C32H36AsClNO4Rh (space group P1) was studied in r²SCAN+rVV10 shifted to the HSE06 gap, where its refractive index at 42° from [001] at a wavelength of 589 nm equals 1.73, its refractive index at 589 nm in a direction 34° from the a axis equals 1.82 and its refractive index for 589 nm light polarised at an angle of 45° to the b-axis equals 1.84. Within r²SCAN+rVV10 shifted to the HSE06 gap, K2PbNpCl8 (space group P2/m) is found to have a refractive index at 14° from [001] at a wavelength of 589 nm of 1.91, a refractive index at 589 nm in a direction 15° from the a axis of 1.98 and a n (E ∥ b, λ = 589 nm) of 2.01. CaBiPuO6 (space group P-31c) was studied in r²SCAN shifted to the HSE06 gap, where its refractive index at 589 nm (E ⊥ c) equals 2.68 and its index of refraction along c at a wavelength of 589 nm equals 2.23. Within r²SCAN shifted to the HSE06 gap, K3Cu(CN)4 (space group R3c) is found to have a refractive index at 589 nm (E ⊥ c) of 1.66 and an index of refraction along c at a wavelength of 589 nm of 1.64. When it is measured, the refractive index is 1.5215 (at 589 nm, in the basal plane) and the refractive index is 1.519 (at 589 nm, along c). SrCaBiSbO6 (space group P222) was studied in r²SCAN shifted to the HSE06 gap, where its refractive index along the a axis at 589 nm equals 2.16, its n (E ∥ b, λ = 589 nm) equals 2.16 and its index of refraction along c at a wavelength of 589 nm equals 2.15. Within r²SCAN+rVV10 shifted to the HSE06 gap, K3Ce2TiSe6 (space group C2/m) is found to have an index of refraction at 589 nm almost perpendicular to the ab-plane of 2.18, a refractive index at 589 nm in a direction 3° from the a axis of 2.43 and a n (E ∥ b, λ = 589 nm) of 2.43. RbH2PO2 (space group Pnma) was studied in r²SCAN shifted to the HSE06 gap, where its refractive index along the a axis at 589 nm equals 1.52, its n (E ∥ b, λ = 589 nm) equals 1.57 and its index of refraction along c at a wavelength of 589 nm equals 1.55. Within r²SCAN+rVV10 shifted to the HSE06 gap, CsPCl4 (space group C2/m) is found to have a refractive index at 589 nm in a direction 18° from the a axis of 1.73, a n (E ∥ b, λ = 589 nm) of 1.82 and a refractive index at 38° from [001] at a wavelength of 589 nm of 1.82. h-TmFeO3 was studied in r²SCAN+U shifted to the HSE06 gap, where its refractive index at 589 nm (E ⊥ c) equals 2.13 and its index of refraction along c at a wavelength of 589 nm equals 2.18. Within r²SCAN+rVV10 shifted to the HSE06 gap, RbCd4AsP2 (space group R-3m) is found to have a refractive index at 589 nm (E ⊥ c) of 4.63 and an index of refraction along c at a wavelength of 589 nm of 4.17. Within r²SCAN shifted to the HSE06 gap, GaRhTaO6 (space group P42nm) is found to have a refractive index at 589 nm (E ⊥ c) of 3.41 and an index of refraction along c at a wavelength of 589 nm of 3.98. CrAsS3 (space group Pnma) was studied in r²SCAN+rVV10 shifted to the HSE06 gap, where its refractive index along the a axis at 589 nm equals 3.68, its n (E ∥ b, λ = 589 nm) equals 3.69 and its index of refraction along c at a wavelength of 589 nm equals 3.45. Within r²SCAN shifted to the HSE06 gap, Ag2CmO4 (space group C2/c) is found to have a refractive index at 589 nm for light polarized almost perpendicular to the bc plane of 2.94, a refractive index at 8° from [001] at a wavelength of 589 nm of 3.28 and a n (E ∥ b, λ = 589 nm) of 3.69. La2NTe (space group Cccm) was studied in r²SCAN+rVV10 shifted to the HSE06 gap, where its refractive index along the a axis at 589 nm equals 3.13, its n (E ∥ b, λ = 589 nm) equals 3.08 and its index of refraction along c at a wavelength of 589 nm equals 3.15. Within r²SCAN+U shifted to the HSE06 gap, NiSeO4 (space group Cmcm) is found to have a refractive index along the a axis at 589 nm of 1.88, a n (E ∥ b, λ = 589 nm) of 1.89 and an index of refraction along c at a wavelength of 589 nm of 1.92. AuGa4S7 (space group Pmn21) was studied in r²SCAN+rVV10 shifted to the HSE06 gap, where its refractive index along the a axis at 589 nm equals 1.67, its n (E ∥ b, λ = 589 nm) equals 2.40 and its index of refraction along c at a wavelength of 589 nm equals 2.31. Within r²SCAN+rVV10 shifted to the HSE06 gap, KCaGeCl5 (space group C2/c) is found to have a refractive index at 17° from [001] at a wavelength of 589 nm of 1.78, a n (E ∥ b, λ = 589 nm) of 1.79 and a refractive index at 589 nm in a direction 41° from the a axis of 1.86. RbSiSe3 (space group P-1) was studied in r²SCAN+rVV10 shifted to the HSE06 gap, where its refractive index at 6° from [001] at a wavelength of 589 nm equals 2.26, its refractive index for 589 nm light polarised at an angle of 25° to the b-axis equals 2.40 and its refractive index at 589 nm in a direction 46° from the a axis equals 3.19. Li3AgPu2Se6 (space group C2/m) was studied in r²SCAN shifted to the HSE06 gap, where its n (E ∥ b, λ = 589 nm) equals 2.24, its refractive index at 589 nm in a direction 7° from the a axis equals 2.41 and its index of refraction at 589 nm almost perpendicular to the ab-plane equals 2.81. Cs3Rb2NpF9 (space group P-3m1) was studied in r²SCAN shifted to the HSE06 gap, where its refractive index at 589 nm (E ⊥ c) equals 1.44 and its index of refraction along c at a wavelength of 589 nm equals 1.45. Cs3TbAc2Se6 (space group C2/m) was studied in r²SCAN+rVV10 shifted to the HSE06 gap, where its refractive index along c* at a wavelength of 589 nm equals 2.26, its n (E ∥ b, λ = 589 nm) equals 2.35 and its refractive index along the a axis at 589 nm equals 2.35. Within r²SCAN shifted to the HSE06 gap, MnInCrS4 (space group Imma) is found to have a refractive index along the a axis at 589 nm of 2.93, a n (E ∥ b, λ = 589 nm) of 2.94 and an index of refraction along c at a wavelength of 589 nm of 2.85. Within r²SCAN+rVV10 shifted to the HSE06 gap, C14H12O8Zn2 (space group I41/a) is found to have a refractive index at 589 nm (E ⊥ c) of 1.66 and an index of refraction along c at a wavelength of 589 nm of 1.70. BaRh(SO4)2 (space group P-1) was studied in r²SCAN shifted to the HSE06 gap, where its refractive index for 589 nm light polarised at an angle of 41° to the b-axis equals 1.71, its refractive index at 589 nm in a direction 18° from the a axis equals 1.74 and its refractive index at 41° from [001] at a wavelength of 589 nm equals 1.77.